First-principles data

Q: What does PBEsol give for FeNiAu2 [P4mm, No. 99]?
A: The lowest optical phonon at the zone centre (negative if imaginary) is 65.88 cm⁻¹.

Q: What does PET-OMat-S (machine-learned potential) give for V4Mo [R-3m, No. 166]?
A: The lowest optical phonon at the zone centre (negative if imaginary) is 177.2 cm⁻¹.